At the PBEsol on HSE06 geometries level, the (Mn_Ga–Al_Ga) defect complex in wurtzite GaN (charge 0, spin 2, about Cs symmetry, nucleus: Ga with 4 N at 1.94 to 1.95 Å, 3.2 Å from the atom with the most spin, mean of 2 alike) (remark: the sign means little, as η is near 1) shows a ⁶⁹Ga quadrupole coupling constant of -3.02 MHz. At the PBEsol on HSE06 geometries level, a substitutional vanadium impurity at the Ga site in beta-Ga₂O₃ (space group C2/m, No. 12) (charge +1, spin 1/2, on the Ga site with 6 O at a mean 2.00 Å, about Cs symmetry, nucleus: Ga with 4 O at 1.83 to 1.88 Å, 3.47 Å from the atom with the most spin, mean of 2 alike) shows a ⁶⁹Ga quadrupole coupling constant of 17.3 MHz and a site spin magnetisation (Voronoi-cell integration) of 0.000 electrons.